{"compound": "Zr2CaTeO8", "space_group": "#65", "system": "under biaxial strain of -3% in the (001) plane", "method": "HSE06", "computed smallest direct gap [eV]": 4.770, "energy relative to the unstrained cell [meV/atom]": 24.55, "mean in-plane stress, positive in tension [GPa]": -10.60}
{"compound": "Ru3WSi4", "space_group": "#146", "method": "SevenNet-l3i5 (machine-learned potential)", "remark": "without LO-TO splitting", "highest zone-center phonon [cm⁻¹]": 413}
{"compound": "8H-silicon carbide", "system": "uniaxial [0001] strain of -1.5%", "method": "r2SCAN", "energy relative to the unstrained cell [meV/atom]": 4.267, "uniaxial stress, positive in tension [GPa]": -8.793}
{"compound": "defect chalcopyrite cadmium gallium selenide", "space_group": "#82", "method": "HSE06", "remark": "doubtful: it includes the strain energy of another functional's geometry", "formation energy [eV per atom]": -0.74}